DFT results

bare monoclinic HfO2(-111), ordered monolayer of the carboxylic acid C13H10O2 (R-COOH → RCOO* + H*, R = biphenyl-4-yl, H* on a surface anion)
functional: BEEF-vdW on rev-vdW-DF2 geometries
remark: this kind of calculation missed its lab check
molecular surface concentration (2.29 or 4.58, whichever has the lower energy per molecule): 2.29 molecules/nm²

clean Cu(100), ordered monolayer of the phosphonic acid C8H19O3P (R-PO(OH)2 → RPO3H* + ½ H2, R = octyl)
functional: rev-vdW-DF2
remark: this kind of calculation missed its lab check; at one density or more, a proton has passed between the heads, so the equation gives their average form
surface coverage that minimizes the energy per molecule (out of 3.94, 4.51 and 5.26): 4.51 molecules/nm²

bare TiN(100), ordered monolayer of the carboxylic acid C3H6O2 (R-COOH → RCOO* + ½ H2, R = ethyl)
functional: BEEF-vdW on rev-vdW-DF2 geometries
remark: this kind of calculation missed its lab check
surface coverage that minimizes the energy per molecule (out of 3.2, 3.74 and 4.48): 4.48 molecules/nm²

bare monoclinic WO3(001), ordered monolayer of the phosphonic acid C6H7O3P (R-PO(OH)2 → RPO3H* + H*, R = phenyl, H* on a surface anion)
functional: optB88-vdW on rev-vdW-DF2 geometries
remark: this kind of calculation missed its lab check; at one density or more, protons moved, so the layer isn't quite the equation's product
molecular surface concentration (1.84 or 3.69, whichever has the lower energy per molecule): 3.69 molecules/nm²